Simulation summary

According to DFT-LDA, Heusler Ru2MnGa (Fm-3m) has a reflectance at 58.4 nm by TDDFT of 17.7 %, a reflectance at 30.4 nm by TDDFT of 0.60 %, a depth of absorption at 58.4 nm by TDDFT of 6.7 nm and a depth of absorption at 30.4 nm by TDDFT of 22.0 nm.
According to vdW-DF-cx, 3R-TaS2 (R3m) has a magnetic moment of 0.00 μB per atom.
According to r2SCAN meta-GGA, ScNiSn (Pnma) has a formation energy of -0.65 eV per atom.
At the r²SCAN+U level, GeV3O9 (P4212) shows a formation energy of -2.17 eV per atom.
Measurements on ZnS0.5Te0.5 (alloy) find a band gap of 2.36 eV. At the HSE06 hybrid DFT level, Zn2TeS (I-42d) shows a calculated band gap of 2.57 eV.
According to r2SCAN meta-GGA, C40 NbSi2 (P6222) has a coherence length without defects in r2SCAN of 2121 nm, a London penetration depth without defects in r2SCAN of 66 nm, a product of λ and the phonons' mean square energy in r2SCAN of 365 meV² and a logarithmic mean energy of the phonons that couple of 28.5 meV.
At the r²SCAN+rVV10 level, Ti3B3N (Cmcm) shows a calculated band gap of 0.00 eV.
According to r²SCAN+rVV10, Er7Au2Te2 (C2/m) (remark: 4f moments left out; the magnetic order is undecided) has a magnetic moment of 0.09 μB per atom.